| Formula | Case | Theory | Remark | d_C-H [Å] | d_C-O [Å] | d_C-C [Å] | Perpendicular height above the outermost heavy atom of the adsorbate-free substrate [Å] |
|---|---|---|---|---|---|---|---|
| (101) face of alpha-cristobalite SiO₂ carrying 4.9 hydroxyls per square nanometre as single silanols | C atom (in C4H11HfO3; bonded to 2 H, O and C; one of 2 alike) of the adsorbed product of the step O-Hf(OEt)3* + H2O → O-Hf(OH)(OEt)2* + EtOH (earlier: Hf(OEt)4 monomer binds at O-H and loses OEt as EtOH), 0.61 nm⁻² coverage | r²SCAN+rVV10 | the product may have lower forms | 1.10 | 1.42 | 1.51 | 1.3 |